| Formula | Symmetry | Case | Method | Remark | Result |
|---|---|---|---|---|---|
| theta-Al₂O₃ | - | complex formed by magnesium at the aluminum position and a vacant oxygen site (MgAl–VO), charge 0, spin 1/2, on the O site with 3 Al at a mean 1.83 Å and the Al site with 6 O at a mean 1.93 Å, about C1 symmetry, nucleus: O with 3 Al at 1.74 to 1.89 Å, 1.74 Å from the atom with the most spin, the higher in isotropic coupling's size of 2 such | r2SCAN on HSE06 geometries | this charge is never the stable one; in a test radical the isotropic part was over 25% off the all-electron value | ¹⁷O isotropic hyperfine coupling constant -33.8 MHz; uniaxial hyperfine constant b of the oxygen-17 nucleus (A∥ = a + 2b) -6.86 MHz |
| monoclinic HfO₂ | - | complex formed by fluorine at the oxygen position and scandium at the hafnium position (FO–ScHf), charge +1, spin 1/2, on the O site with 3 Hf at a mean 2.08 Å, about C1 symmetry, nucleus: O with 1 Sc at 2.16 Å and 2 Hf at 2.17 to 2.23 Å, with the most spin | DD-PBE0 on HSE06 geometries | - | ¹⁷O isotropic hyperfine coupling constant -41.1 MHz; uniaxial hyperfine constant b of the oxygen-17 nucleus (A∥ = a + 2b) -119 MHz; eQV_zz/h at the ¹⁷O nucleus -14.3 MHz; local spin population from Voronoi analysis 0.805 electrons |
| monoclinic ZrO2 | P21/c | Sc on Zr's site next to interstitial H, charge +1, spin 1/2, about C1 symmetry, nucleus: O with 3 Zr at 2.02 to 2.24 Å, 2.77 Å from the atom with the most spin | r2SCAN on HSE06 geometries | a lower, rearranged state exists; in a test radical the isotropic part was over 25% off the all-electron value | ¹⁷O isotropic hyperfine coupling constant -11.4 MHz; uniaxial hyperfine constant b of the oxygen-17 nucleus (A∥ = a + 2b) -10.7 MHz |